First-principles data

WC gives Ta2Nb2Si3Ge [Pm] (-0.75% biaxial strain in the (001) plane) a density of states within about 0.2 eV of the Fermi energy of 0.383 states/eV per atom.

DFT (r2SCAN) predicts that RuCoPdNi [Pmmm] (+3% biaxial strain parallel to (001)) has a density of states within about 0.2 eV of the Fermi energy of 0.458 states/eV per atom, a spin polarization P close to the Fermi level of -31.04 % and a maximum site-projected spin moment of 2.260 μ_B.